First-principles data

quartz (silicon(IV) oxide) [P3221], silicon vacancy, net spin 1 μB at charge -3 and 0 μB at charge -4, in a metastable form at charge -3 by r²SCAN (remark: an unsure charge correction; less sure for a partly filled level; such barriers missed their lab check, and real ones can be far lower) -> classical capture barrier from the configuration-coordinate curves (electron capture at charge -3) 0.71 eV, Marcus capture barrier (electron capture at charge -3) 0.78 eV
InGaZnO4 (amorphous, low density, 5.24 g/cm³), Zn atom (neighbours O at 1.89, 1.95, 1.97 and 2.03 Å; nearest metal Ga at 2.88 Å; 3.46 Å from the defect) at an O vacancy (charge +2; the missing O was bonded to 2 Ga and 1 Zn; nearest metals Ga at 2.2 Å, Zn at 2.3 Å, Ga at 2.6 Å, Zn at 3.0 Å and Ga at 3.3 Å) by r²SCAN (remark: such values missed their lab check; a learned potential made the glass; the structure isn't a minimum in HSE06; includes a lasting rearrangement of the glass) -> quadrupole coupling C_Q of ⁶⁷Zn 20.4 MHz, field-gradient asymmetry η 0.78
gas-phase reaction Ge(NEt2)4 → GeH(NEt2)3 + EtN=CHMe by transition-state theory on r²SCAN-D4//PBE0-D3(BJ) (remark: not checked against measurements) -> log10 of the high-pressure rate constant in s⁻¹ (200 °C) -16.5, log10 of the high-pressure rate constant in s⁻¹ (300 °C) -11.3, log10 of the high-pressure rate constant in s⁻¹ (400 °C) -7.6
scandium-doped wurtzite AlN (33.3% of cation sites), (0001) film at +1% biaxial strain, one quasi-random Al32Sc16N48 cell by GGA-PBEsol (remark: not checked against measurements) -> longitudinal sound speed along c at open circuit 8.31 km/s